Compound, System, Functional, Remark, Result
wurtzite GaN, "substitutional Pd on the Ga site, charge +1, spin 1, about C3v symmetry, nucleus: N with 1 Pd at 1.97 Å and 3 Ga at 2.00 Å, 1.97 Å from the atom with the most spin", r²SCAN on HSE06 geometries, -, C_Q(¹⁴N) 3.83 MHz; ∫(ρ↑ − ρ↓) dV over the atom's Voronoi cell 0.033 electrons
w-AlN, "substitutional Si on the Al site adjacent to interstitial N, charge +1, spin 1/2, about Cs symmetry, nucleus: N with 1 N at 1.35 Å, 1 Si at 1.70 Å and 3 Al at 2.17 to 2.24 Å, part of the defect and with the most spin", r²SCAN on HSE06 geometries, -, C_Q(¹⁴N) -4.44 MHz; ∫(ρ↑ − ρ↓) dV over the atom's Voronoi cell 0.475 electrons
c-BN, "substitutional C on the N site adjacent to substitutional S on the N site, charge +1, spin 1/2, about Cs symmetry, nucleus: N with 4 B at 1.53 to 1.59 Å, 2.57 Å from the atom with the most spin, mean of 2 alike", PBEsol on HSE06 geometries, "the sign means little, as η is near 1", C_Q(¹⁴N) 0.46 MHz